1. YPd₂In(10-16) surface (P6₃/mmc): r2SCAN surface formation energy 1.26 J/m2
2. SrMg₅Sb₄(0001) surface (P-3m1): r2SCAN+rVV10 surface formation energy 0.48 J/m2
3. PbLu₂Te₄(001) surface (P2/m): r2SCAN+rVV10 surface formation energy 0.31 J/m2
4. Zr₃O₃N₂(011) surface (Cmcm): r2SCAN+rVV10 surface formation energy 1.46 J/m2
5. CuS2Br6 (P-1), (-111) surface: r2SCAN+rVV10 surface formation energy 0.21 J/m2
6. Cu₃SeBr₂(031) surface (Imm2): r2SCAN surface formation energy 0.18 J/m2
7. Sr₂NiTeO₆(101) surface (I4/m): r2SCAN+U (remark: may be polar) surface formation energy 1.81 J/m2
8. ScTiAs(001) surface (P4/nmm): r2SCAN+rVV10 surface formation energy 1.37 J/m2
9. Ni₄Pd₅(103) surface (Immm): r2SCAN+rVV10 surface formation energy 1.93 J/m2
10. NaBi₂FeO₆(10-14) surface (R3): r2SCAN+U (remark: may be polar) surface formation energy 0.83 J/m2
11. Ga₅As₃Se₃(101) surface (Cm): r2SCAN surface formation energy 0.58 J/m2
12. SrCaSn(112) surface (Pnma): r2SCAN surface formation energy 0.72 J/m2